Compound	Method	Closest Al separation at the diffusion saddle point (lowest-barrier hop) [Å]	Δz from the clean surface's topmost atom, at the saddle point of the hop with the lowest activation energy [Å]	Bader partial charge at the lowest-barrier hop's transition state [e]	Adatom local spin magnetic moment, magnitude, by Hirshfeld analysis at the saddle of the minimum-barrier hop [Bohr magnetons]
single Cr atom adsorbed on Al(110)	r²SCAN+rVV10	2.53	1.11	-0.07	4.12